hybrid DFT (HSE06) gives the O–S complex (O<sub>P</sub>–S<sub>P</sub>) in zinc-blende InP (charge +1, spin 1/2, about Cs symmetry, nucleus: In with 4 P at 2.55 to 2.58 Å, 7.05 Å from the atom with the most spin, mean of 2 alike) (remark: this charge is never the stable one) a N↑ − N↓ in the atom's Voronoi cell of 0.007 electrons, a s-projected spin magnetization within the atom's PAW sphere of 0.003 electrons, a PAW-sphere p spin population of the atom of 0.004 electrons and a d-orbital spin population in the atom's PAW sphere of 0.001 electrons.
DD-r2SCAN predicts that Mg on Si's site next to interstitial H in 4H-SiC (P63mc) (on the quasi-cubic site of Si, net spin 1 μB at charge 0 and 0 μB at charge -1) (remark: such values missed their lab check) has a vertical photoluminescence energy for electron capture at charge 0 of 2.30 eV, a vertical optical transition energy for electron ionization at q = -1 of 3.01 eV, an E<sub>em</sub> for hole capture at q = -1 (vertical, if radiative) of 0.49 eV and a vertical photoionisation energy for hole release from charge state 0 of 1.20 eV.
HSE06 on r2SCAN geometries gives an H atom (neighbours Ga at 1.61 Å (which has 3 O), Ga at 1.79 Å (4 O); nearest O at 2.48 and 2.49 Å) at an O vacancy with one H 3.1 Å away (charge 0; as H on metal; the missing O was bonded to 2 Ga and 1 Zn; the metals nearest to the vacant site are In at 1.9 Å, Zn at 2.2 Å, Ga at 2.7 Å, In at 3.0 Å and Ga at 3.1 Å) in In-Ga-Zn oxide (amorphous, 1:1:2 metal atomic ratio) (remark: a learned potential made the glass; it may ionize in a larger cell; this form is never the stable one in HSE06) a s-projected atomic spin population (PAW sphere) of 0.001 electrons.
PBEsol on rescaled r2SCAN geometries predicts that a freestanding 0.63 nm thick membrane with (10-11) surface orientation, made of hexagonal Re (P6<sub>3</sub>/mmc) (thickness 6 atomic layers, two Re-terminated surfaces, each cut 0.35 Å above the underlying layer, T = 300 K, I ∥ [11-2-3]) (remark: not checked against measurements) has a Sharvin conductance per width G<sub>Sh</sub>/W at a Fermi-level offset of -0.2 eV of 7.83 G₀/nm, a Sharvin conductance per width G<sub>Sh</sub>/W at a Fermi-level offset of -0.1 eV of 7.54 G₀/nm, a Sharvin conductance per width G<sub>Sh</sub>/W at a Fermi-level offset of +0.1 eV of 7.34 G₀/nm and a Sharvin conductance per width G<sub>Sh</sub>/W at a Fermi-level offset of +0.2 eV of 8.96 G₀/nm.
DFT-PBEsol gives the band of the antisymmetric B-H stretch of BH2 bonded to two Ge (one mode per cell) at the reacting site after the step B2H6(g) → BH3* + BH3(g) (at the two atoms of one dimer (bare Ge and bare Ge)) on otherwise H-passivated Ge(001)-(2×1) surface (supercell cross-section 2.6 nm²) (remark: not checked against measurements; the product may have lower forms; rough, from few k-points) a per-cell infrared absorption intensity summed over x and y in the surface plane of 20 km/mol.
HSE06 on r2SCAN geometries predicts that 4H-SiC (space group P6₃mc) with 1.56% of the Si atoms replaced by Mg (7.6×10²⁰ cm⁻³) (neutral impurity under periodic boundary conditions, cubic-like (k) site surrounded by 4 C, site-symmetry group 3m, cell held at the undoped r2SCAN lattice, without spin-orbit coupling) (remark: not checked against measurements; another form is close in energy, and other methods may prefer it) has an unfolded valence-band dispersion velocity relative to the undoped valence band, at the energy where one hole per dopant would be accommodated of 0.91, a retained spectral weight of the unfolded valence band at the energy corresponding to one hole per dopant of 78 %, a percentage of valence-band character on Mg at the hole Fermi level for one hole per dopant of 0.7 % and a pre-doping valence-band weight on the substituted host atom at the energy reached by one hole per dopant of 0.4 %.
DD-r2SCAN predicts that substitutional Au on the Zr site (Au<sub>Zr</sub>) in monoclinic ZrO<sub>2</sub> (μ<sub>tot</sub>(q = +1) = 0 μB, μ<sub>tot</sub>(q = 0) = 1 μB) (remark: one charge is never the lowest (negative U); one vibration describes it poorly; from an extrapolated curve; such values missed their lab check) has a Huang–Rhys factor S for relaxation in charge state +1 from the geometry of charge state 0 of 40.
DFT (r2SCAN) predicts that substitutional Sc on the W site (Sc<sub>W</sub>) in hexagonal WC (P-6m2) (Δμ<sub>i</sub> ≤ 0 and vacancy E<sub>f</sub> ≥ 0 as the only bounds on the rich limits, no limits from other compounds) (remark: not checked against measurements; may not be converged with the cell's size) has a Sc impurity formation energy in the W-rich limit, referenced to bulk Sc of 1.74 eV and a Sc impurity formation energy in the C-rich limit, referenced to bulk Sc of 1.28 eV.
rev-vdW-DF2 gives CoH(PF<sub>3</sub>)<sub>4</sub>* dissociation to Co(PF<sub>3</sub>)<sub>4</sub>* + H* over Si-precovered, Si-terminated CoSi<sub>2</sub>(111) (6.1 adatoms/nm²) (cell cross-section 1.49 nm^2) (remark: this method missed its lab check on clean surfaces' barriers; the surface itself rearranges; the barrier may be too low, as DFT didn't follow the whole path) a reverse activation barrier from the separately adsorbed products of 1.52 eV.
r2SCAN+rVV10 gives the etch reaction 1/2 Cu2O(s) + HCl(g) + 2 NH3(g) → CuCl(NH3)2(g) + 0.5 H2O(g) of crystalline Cu<sub>2</sub>O (Pn-3m) an overall reaction energy per removed atom of -0.42 eV.
r2SCAN ΔSCF on r2SCAN+rVV10 geometries predicts that a surface O atom (bonded to H and Hf, and to Ga of the adsorbate; level with the adsorbate-free surface's top heavy atom) beside the adsorbed product of the step O-H* + GaMe3 → O-GaMe2* + CH4 on (-111)-oriented monoclinic HfO<sub>2</sub> with a hydroxylated surface holding 2.3 terminal OH, 2.3 bridged OH and 2.3 H<sub>2</sub>O per square nanometre (θ = 0.76 nm⁻²) (remark: its lab check passed, but had no case like this; the product may have lower forms) has an O 1s binding energy (referenced to the vacuum level of the adsorbate-free surface, calibrated to one measured line) of 536.42 eV, an O 1s binding energy shift relative to the substrate peak of 1.68 eV, an initial-state part of BE(O 1s) − BE(substrate O 1s) of 0.56 eV and a core-hole screening contribution to the O 1s BE shift relative to the substrate signal of 1.12 eV.
r2SCAN with a full core hole predicts that an O atom (neighbours Ga at 1.77 Å (which has 3 O), Zn at 1.98 Å (4 O), In at 2.10 Å (5 O); 3.03 Å from the defect) at an O vacancy (charge 0; the missing O was bonded to 1 In and 2 Ga; nearest metals Ga at 1.6 Å, In at 1.9 Å, Ga at 2.4 Å, Zn at 2.8 Å and In at 3.6 Å) in In-Ga-Zn oxide (amorphous, 1:2:1 metal atomic ratio) (remark: such values missed their lab check; a learned potential made the glass) has a chemical shift of the O K absorption edge onset vs. the same atom with the defect absent of -0.09 eV and an O K-edge absorption centroid shift relative to the same atom without the defect of 0.10 eV.
DFT (r2SCAN) predicts that an O atom (bonded to 4 Ga; to 3 Ga without the defect; 3.78 Å from the defect) at an O vacancy (charge +2; the missing O was bonded to 3 Ga; nearest metals Ga at 2.0 Å, Ga at 2.0 Å, Ga at 2.3 Å, Ga at 2.8 Å and Ga at 3.0 Å) in amorphous In-Ga-O with In:Ga = 1:5 (remark: not checked against measurements; a learned potential made the glass; without the cell's charged background, about 0.2 eV higher per unit of positive charge; with the core hole its sign may differ) has an initial-state oxygen 1s core-electron binding energy minus its mean value in the film without defects of -0.40 eV and an O 1s binding energy shift without final-state effects, relative to the same atom in the absence of the defect of 0.35 eV.
r2SCAN with a full core hole predicts that an O atom (neighbours Ga at 1.84 Å (which has 4 O), Ga at 1.89 Å (5 O), Zn at 2.02 Å (5 O)) in amorphous Ga-Zn-O with Ga:Zn = 5:1 (pristine, quenched model 8, 1 eV broadening, energies calibrated against the measured ZnO peak) (remark: not checked against measurements; a learned potential made the glass) has an oxygen K-edge photoabsorption cross section at peak 1 of 3 of 0.95 Mb, a σ<sub>peak</sub> (O K-edge, 2nd of 3 peaks) of 1.19 Mb and an O K-edge XANES intensity at the top of peak 3 of 3 (as a cross section) of 0.32 Mb.
DFT-PBEsol gives the band of the O-H stretch of hydrogen-bonded OH bonded to Hf and Si (one mode per cell) at the reacting site before the step O-HfBr3* + H2O → O-HfBr2(OH)* + HBr (earlier: HfBr4 binds at O-H and loses Br as HBr) on Q³ α-cristobalite SiO<sub>2</sub>(101) surface (4.9 SiOH nm⁻²) (supercell cross-section 1.6 nm²) a mean length of the bonds involved in the stretch of 0.999 Å.
hybrid DFT (HSE06) predicts that substitutional Na on the Be site (Na<sub>Be</sub>) in wurtzite BeO (P6<sub>3</sub>mc) (remark: a lower state may be missing; not checked against measurements) has a photoluminescence linewidth at 300 K for recombination of a conduction-band electron with the defect in charge state 0 of 0.90 eV.
LAK ΔSCF on r2SCAN geometries gives an O atom (neighbours Zn at 1.90 Å (which has 4 O), Zn at 1.96 Å (4 O), Zn at 2.03 Å (3 O), Zn at 2.20 Å (4 O); 2.67 Å from the defect) at an O vacancy with one H 2.8 Å away (charge -1; as H on metal; the missing O was bonded to 3 Ga; the metals nearest to the vacant site are Ga at 1.5 Å, Ga at 1.6 Å, Ga at 2.5 Å, Zn at 3.3 Å and Zn at 3.7 Å) in amorphous Ga-Zn-O with Ga:Zn = 1:2 (remark: not checked against measurements; a learned potential made the glass; metals trap two of the electrons, and in HSE06 such forms are almost never as stable as charge +1; without the cell's charged background, about 0.2 eV higher per unit of positive charge) an O 1s chemical shift in binding energy, referenced to the average of all O sites in the defect-free film of -0.49 eV.
r2SCAN+rVV10 gives the reaction La-O + H2 → La-H + H-O of one molecule with one La-O bond in LaAlO<sub>3</sub> in non-crystalline form (at one 2.79 Å bond picked for a low transition state, with the attacked La bonded to 6 O, and the leaving O to 4 La at angles of 87°, 127° and 130° to the bond, in the product) (remark: a learned potential made the glass; other bonds change too; the attacked bond doesn't fully break) an attacked-La Bader charge of 2.11 e, a Bader charge q(O) of the leaving atom of -1.37 e, a q<sub>Bader</sub>(attacking H of the molecule) of -0.69 e and a partial charge (Bader) on the transferred H of 0.57 e.
hybrid DFT (HSE06) gives Mn interstitial migration in zinc-blende Si<sub>0.5</sub>Ge<sub>0.5</sub> (an ordered alloy, path: the lowest for long-range travel, charge 0) (remark: an unconfirmed saddle; not checked against measurements) a migration energy barrier of 0.58 eV, a ΔV<sub>m</sub> (> 0 if the migration barrier rises under compression) of 5.3 Å3, a lowest slope of migration energy vs. tensile biaxial strain in the (001) plane among hop orientations of -38 meV/%, a strain derivative of the migration barrier for biaxial strain in the (001) plane (tensile positive), maximum over orientations of -36 meV/%, a minimum strain derivative of the migration barrier over orientations, uniaxial stress along [110] (tensile strain positive) of -26 meV/% and a (∂E<sub>m</sub>/∂ε)_max over orientations, uniaxial stress along [110], tension positive of -11 meV/%.
r2SCAN+rVV10 gives an F atom (in C4F5; bonded to C; F-C 1.31 Å; one of 4 alike) of reacted hexafluorobutadiene (split into C4F5 (on Si) and F (on Si)) on Si(100)-(2×1), with one F on each dimer atom (coverage 0.85 per nm²) (remark: other products may be lower) a z − z(top heavy atom of the adsorbate-free surface) of 2.3 Å.
r2SCAN ΔSCF on r2SCAN+rVV10 geometries gives a surface O atom (bonded to Zn and 2 Ga, and to Hf of the adsorbate; 0.6 Å below the adsorbate-free surface's top heavy atom) beside the adsorbed product of the step O-H* + O-Hf(NEtMe)3* → (O)2Hf(NEtMe)2* + HNEtMe (earlier: Hf(NEtMe)4 binds at O-H and loses NEtMe as HNEtMe) on amorphous InGaZnO<sub>4</sub> with 6.9 OH groups/nm² (θ = 0.86 nm⁻²) (remark: its lab check passed, but had no case like this; one small patch, and a learned potential made the glass; the surface is metastable, as it has a lower form; the product may have lower forms) an O 1s binding energy (referenced to the vacuum level of the adsorbate-free surface, calibrated to one measured line) of 535.53 eV, an O 1s binding energy shift relative to the substrate peak of 0.98 eV, an initial-state part of BE(O 1s) − BE(substrate O 1s) of 0.68 eV and a core-hole screening contribution to the O 1s BE shift relative to the substrate signal of 0.30 eV.
rev-vdW-DF2 predicts that atomic I adsorbed on Si-terminated C54-TiSi2(111) precovered with 3.9 (Cp) per nm² (1.82 nm² cell) (remark: the surface itself rearranges; the layer has a lower arrangement that the search missed) has a Bader net charge Q<sub>ads</sub> of -0.39 e, an adsorbate-induced work function change of 0.02 eV and a highest-frequency harmonic mode of the adsorbate of 124 1/cm.
rev-vdW-DF2 gives the reaction Zr(cyclo[C(CH3)CHCCHCH])(CH3O)(MeCp)(CH3)* → Zr(CH3O)(MeCp)(CH3)* + cyclo[C(CH3)CHCCHCH]* on Al-terminated D023-ZrAl3(110) (remark: this method missed its lab check) a transition-state energy relative to the adsorbed reactant of 0.45 eV.
LAK with a full core hole on r2SCAN geometries predicts that an O atom (neighbours Zn at 1.90 Å (which has 4 O), Zn at 1.90 Å (4 O), In at 2.09 Å (6 O)) in amorphous In-Zn-O with In:Zn = 1:5 (pristine, quenched model 3, 1 eV broadening, energies calibrated against the measured ZnO peak) (remark: such values missed their lab check; a learned potential made the glass) has an O K-edge absorption threshold (taken at a cross-section of 0.25 Mb) of 531.45 eV, an intensity-weighted mean energy of the O K-edge absorption (528–548 eV) of 538.41 eV, a photon energy of the 1st of 3 absorption maxima at the oxygen K edge of 534.6 eV, an energy of the 2nd of 3 peaks in the O K-edge XANES of 536.9 eV and an energy of the 3rd of 3 peaks in the O K-edge XAS spectrum of 544.9 eV.